- tetragonal AlMo (space group P4/mmm): DFT (LDA) DOS within ~0.2 eV of E_F 0.671 states/eV per atom, mean carrier speed at the Fermi energy 6.807 10⁵ m/s
- WMoSe3Te (space group P3m1): HSE06@PBE calculated smallest direct gap 1.599 eV